Simulation summary

| crystal | symmetry | system | method | remark | result |
|---|---|---|---|---|---|
| amorphous In-Zn-O with In:Zn = 5:1 | - | Zn atom (bonded to 5 O at 1.99 to 2.39 Å), undefected host, quenched structure no. 4 | LAK on r2SCAN geometries | such values missed their lab check; a learned potential made the glass; the sign means little, as η is near 1 | QCC C_Q for Zn-67 17.1 MHz |
| hydrogen interstitial defect in amorphous In-Sn-Zn oxide of metal composition In:Sn:Zn = 3:1:2 | - | sample average | DD-PBE0 | a learned potential made the glass; not checked against measurements; some of its traps are shallow in r2SCAN, and may ionise in a larger cell | E_CBM − ε(+1/-1), each charge state in its own ground-state site -0.45 eV |
| h-boron nitride | - | (Mg(B) + B(N)) complex, at the measured lattice, charge 0, spin 1/2, about C1 symmetry, nucleus: B with 2 B at 1.60 to 1.61 Å, part of the defect and with the most spin | r2SCAN on HSE06 geometries | - | CQ(¹¹B) -5.71 MHz; Voronoi spin population of the atom 0.541 electrons |
| RuO4 on CO/Ru(0001) at a precoverage of 5.9 CO/nm² | - | surface cell area 1.02 nm² | rev-vdW-DF2 | this method missed its lab check on clean surfaces; an adsorbed state may be short-lived; it may split as it lands | adsorption energy (negative values indicate binding) -4.06 eV |
| a-In–Ga–Zn–O with cation ratio In:Ga:Zn = 4:1:1 | - | O atom (bonded to 2 In and 1 Zn; to 3 In and 2 Zn without the defect; 3.03 Å from the defect) at an O vacancy (charge +2; the missing O was bonded to 2 In and 1 Zn; nearest metals In at 2.3 Å, Zn at 2.4 Å, In at 2.6 Å, Zn at 2.9 Å and In at 3.1 Å) | r²SCAN | not checked against measurements; a learned potential made the glass; without the cell's charged background, about 0.2 eV higher per unit of positive charge; with the core hole its sign may differ | ΔEB(O 1s, initial state) with respect to the pristine-film O average -0.22 eV; O 1s binding energy shift in the initial-state approximation, relative to the same atom without the defect 0.25 eV |
| iridium (Ir) | Fm-3m, No. 225 | interstitial H paired with interstitial N, supercell: 108 sites, separation: 2.08 Å, shared host neighbors: 2, Ir neighbors: 4 for H, 4 for N | r²SCAN | not checked against measurements | pair binding energy (positive when binding is favorable) -0.253 eV |
| amorphous Ga-Zn-O with Ga:Zn = 1:1 | - | O atom (neighbours Ga at 1.83 Å (which has 4 O), Zn at 1.94 Å (4 O), Zn at 2.02 Å (4 O); 3.4 Å from the defect) at an O vacancy (charge 0; the missing O was bonded to 1 Ga and 3 Zn; nearest metals Ga at 1.6 Å, Zn at 1.8 Å, Zn at 2.5 Å, Zn at 2.7 Å and Ga at 3.6 Å), 1 eV smearing, energy calibration from the experimental ZnO peak position | r2SCAN with half a core hole | not checked against measurements; a learned potential made the glass | cross section at the 1st of 3 maxima in the O K-edge NEXAFS spectrum 0.97 Mb; cross section at the 2nd of 3 maxima in the O K-edge NEXAFS 0.92 Mb; photoabsorption cross-section σ at the 3rd of 3 O K-edge peaks 0.78 Mb |
| indium monophosphide (InP) | F-43m, No. 216 | substitutional Ga on the In site at the In-core 30° Shockley partial, Burgers vector 1/6⟨112⟩, line along ⟨110⟩, glide plane (111), core structure: glide set, with its core atoms paired along the line, one defect per 16.7 Å of line | r²SCAN | this method missed its lab check in Si | Eb to the dislocation (Eb > 0 attractive), EF − E_VBM = 0.56 eV 0.16 eV; Eb to the dislocation (Eb > 0 attractive), EF − E_VBM = 1.01 eV 0.14 eV |
| the gas-phase dissociation Mg(EtCp)F → Mg(EtCp) + F | - | - | CCSD(T)//ωB97X-D3(BJ) | not checked against measurements | ΔE_diss(0 K) 6.13 eV |
| wet-etch step in which HF and H3O⁺ in water jointly break the In-O bond of the In2O3 cluster model In(OH)F(H2O)-OIn(OH)2(H2O) | - | extra explicit H2O: 3, etchant: 1 mol/L, preassociated, pathway: metal binds incoming ligand first | ωB97M-V/SMD//B3LYP-D4 | this method missed its lab check; a structure keeps a stray imaginary mode; the metal has fewer neighbors than in many solids, so may react far more easily than its film; the metal may hold too few waters; ωB97M-V's barriers on metals are below measured ones; forms with a further bridge, which can be much lower, were left out | log10 of the Eyring rate constant per bond (s⁻¹) at 25 °C and 1 M preassociated etchant 3.9 |
| α-cristobalite SiO2(101) with 4.9 single silanols per nm² | - | band of the C-H stretch of CH bonded to two C and Hf (10 modes per cell) at the reacting site before the step O-Hf(C5H5)2Cl* + H2O → O-Hf(C5H5)2(OH)* + HCl (earlier: HfCp2Cl2 binds at O-H and loses Cl as HCl), 1.6 nm² cell | r2SCAN+rVV10 | such values missed their lab check in r2SCAN+rVV10 | lowest harmonic frequency in the band 3205 1/cm; ω_harm (highest mode of the band) 3262 1/cm; harmonic wavenumber ν̃ probed by a surface-normal electric field 3237 1/cm; harmonic IR band position for light polarized parallel to the surface 3231 1/cm |
| gas-phase dissociative electron attachment e⁻ + SeH(NEt2) → SeH⁻ + NEt2 | - | - | CCSD(T)//ωB97X-D3(BJ) | not checked against measurements | 0 K thermochemical threshold energy -0.09 eV |
| a-InGaZnO4 obtained at a quenching rate of 3 K ps⁻¹ | - | Ga atom (with a share of the trapped electrons; neighbours O at 1.84, 1.96 and 1.97 Å; nearest metal Zn at 2.44 Å; 1.64 Å from the defect) at an O vacancy holding one H (charge -1; as H on metal; the missing O was bonded to 2 Ga and 2 Zn; nearest metals Ga at 1.6 Å, Zn at 1.7 Å, Zn at 2.0 Å, Ga at 2.5 Å and Zn at 3.4 Å) | r²SCAN | not checked against measurements; a learned potential made the glass; it may ionize in a larger cell; metals trap two of the electrons, and in HSE06 such forms are almost never as stable as charge +1; without the cell's charged background, about 0.2 eV higher per unit of positive charge; with the core hole its sign may differ | ΔEB(Ga 1s, initial state) with respect to the pristine-film Ga average -0.20 eV; Ga 1s binding energy shift in the initial-state approximation, relative to the same atom without the defect -0.23 eV |
| germanium(II) telluride (GeTe) | R3m, No. 160 | polar rhombohedral phase, (10-11)[-12-10] shear, remaining stresses relaxed | PBEsol | - | true (Cauchy) shear stress when sheared by 1.4% 0.67 GPa; true (Cauchy) shear stress when sheared by 2.4% 1.16 GPa; true (Cauchy) shear stress when sheared by 3% 1.41 GPa; true (Cauchy) shear stress when sheared by 3.5% 1.59 GPa |
| hydroxylated α-Al2O3(0001), with 15.3 bridging OH per nm² | - | band of the antisymmetric deformation of CH3 bonded to Si (6 modes per cell) at the reacting site before the step O-SiMe3* + ZnEt2 → O-ZnEt* + SiMe3Et (earlier: SiMe3(NMe2) binds at O-H and loses NMe2 as HNMe2), 1.4 nm² cell | r2SCAN+rVV10 | such values missed their lab check in r2SCAN+rVV10 | lowest harmonic frequency in the band 1448 1/cm; ω_harm (highest mode of the band) 1490 1/cm |
| α-titanium | P6_3/mmc, No. 194 | Ta–vacancy pair moving on the Ti sublattice, path: the lowest for long-range travel | PBEsol | - | migration barrier Em 0.48 eV |